CrCl3, 2D form by GGA-PBE → electron affinity 4.93 eV
BiSbSeTe2, 2D form, +3% in-plane biaxial strain by GGA-PBEsol (remark: doubtful) → electron affinity 5.00 eV
ordered AlSe0.5S0.5, 2D form, at the lattice parameters of Ga2SeS by GGA-PBEsol → electron affinity 4.07 eV
InSe, 2D form by MS2 → electron affinity 4.14 eV
GaS, 2D form, in-plane uniaxial ε = +1.5%, ⊥ shortest lattice translation by PBE+D4 → electron affinity 3.86 eV
ordered W0.5Mo0.5S2, 2D form by HSE06@PBE → electron affinity 3.60 eV
ordered Ge2PBr0.5Cl0.5, 2D form, in-plane uniaxial ε = +1.5%, ⊥ shortest lattice translation by GGA-PBEsol (remark: doubtful) → electron affinity 4.24 eV
Sb2Se3, 2D form, -2% in-plane biaxial strain by GGA-PBE → electron affinity 4.30 eV
ordered In0.5Ga0.5Te, 2D form by GGA-PBEsol (remark: doubtful) → electron affinity 3.92 eV
TiSSe, sheet, on the lattice of MoSSe by r²SCAN → electron affinity 5.62 eV
WS2, 2D form, +1% uniaxial strain along the shortest lattice vector, other dimensions fixed by r²SCAN → electron affinity 4.12 eV
WSSe, 2D form by WC (remark: doubtful) → electron affinity 4.01 eV